* MoTaSTe3 [P3m1]: r²SCAN+rVV10 DOS within ~0.2 eV of EF 0.575 states/eV per atom
* ordered PtGe0.4Si0.6 [P4/mmm]: GGA-PBEsol (remark: without LO-TO splitting) top zone-centre optical mode 323 1/cm
* VTa2N3 [P-6], -2.25% biaxial strain parallel to (0001): LAK computed band gap Eg 0.00 eV
* AlGa2InSe6 [R3]: LDA formation enthalpy -0.52 eV/atom